Calculated properties

PET-OMAD-S (machine-learned potential) run on Ti2W5 in R-3m finished: stiffness matrix element C44 = 65.65 GPa, Poisson's ratio (Voigt–Reuss–Hill average) = 0.362, longitudinal sound velocity vl (polycrystalline) = 4.544 km s⁻¹, vt (polycrystal) = 2.115 km s⁻¹, θD from the mean sound velocity = 283.8 K
LAK run on Pb₄ZnS₃Se₂ in R3m, keeping the Pb₄CdS₃Se₂ lattice finished: calculated minimum direct band gap = 1.254 eV
r²SCAN run on Mg₂STe in P3m1 finished: calculated bandgap = 2.12 eV
r²SCAN run on tetragonal YNbO4 in I41/a, +2.4% biaxial strain in the (001) plane, other dimensions held finished: mean distance to the closest neighbouring atom = 1.966 Å, shortest Y–neighbor distance in the first coordination shell = 2.390 Å, maximum distance from Y to its first-shell neighbors = 2.410 Å
HSE06+D3(BJ) run on Ga₄Te₃Se in P3m1, at a pressure of 3 GPa finished: calculated minimum direct band gap = 1.027 eV
r2SCAN+rVV10 run on VZr2S3Se3 in P3m1 finished: calculated bandgap = 0.00 eV
B1WC run on MnZnS₂ in P4̄m2 finished: magnetization M = 0.00 Bohr magnetons per atom
TM run on CsZn₂GaSe₄ in I222 finished: reciprocal of the direction-averaged inverse hole effective mass = 0.818 mₑ